Computed values

According to DFT-HSE06, substitutional Au on the Mo site in freestanding 2H-MoTe$_2$ monolayer (remark: such sites, shapes and spins missed their lab check) has an Au–Te bond length to the nearest neighbor (q = -1) of 2.63 Å, a Bader net charge on gold in charge state -1 of -0.38 e, an Au–Te bond length to the nearest neighbor (q = -2) of 2.63 Å and a Bader net charge on gold in charge state -2 of -0.36 e.